Simulation summary

Pt-Cu compound Pt3Cu5 (space group Cmmm, no. 65) by DFT (r2SCAN) → reflectance at a wavelength of 450 nm 56 %, reflectance at a wavelength of 550 nm 63 %, reflectance at a wavelength of 633 nm 63 %, reflectance at a wavelength of 650 nm 63 %
Ti-Fe-Ga compound TiFeGa2 (space group P4/mmm, no. 123) by DFT (r2SCAN) → DOS(EF) 0.27 per eV per atom
scandium dioxide (space group C2/m, no. 12) by hybrid DFT (HSE06) → theoretical direct gap Eg^dir 5.47 eV, theoretical band gap with SOC 5.31 eV
Pb5MnS6 (space group C2/m) by r2SCAN+rVV10 → Mn–S nearest-neighbor distance 2.63 Å, Pb–S nearest-neighbor distance 2.84 Å